Computed values

crystal & space group & functional & remark & electron effective mass m* [m0] \\
\hline
Rb2SeO2F4 & I4/mmm & HSE06 & - & 0.86 \\
Ga6AlP5As2 & R3m & r²SCAN & doubtful & 0.29 \\